crystal & space group & case & functional & remark & result \\
\hline
ordered In$_{0.75}$Al$_{0.25}$Sb & #215 & - & r2SCAN+rVV10 with HSE06 band edges & - & p type limit above valence band -0.55 eV; n type limit below conduction band -0.42 eV \\
BaCoO$_{5}$Tm$_{2}$(100) slab & #62 & top layer 2 O, then Tm, from the bulk band edges & HSE06 & 4f levels left out & electron affinity 0.89 eV \\